Computed values

r²SCAN gives the (100) surface of HfB (Cmcm) (10.5 Å film) a specific surface energy of 3.02 J/m^2.
r2SCAN+D3(BJ)-ATM gives the (100) face of tetragonal Cd2SnGeAs4 (#121) (t_film = 8.8 Å) (remark: doubtful: it includes the strain energy of another functional's geometry) a specific surface energy of 0.79 J/m^2.